DFT results

Ta2VB4 in #71
functional: DFT-PBEsol
K_0: 298 GPa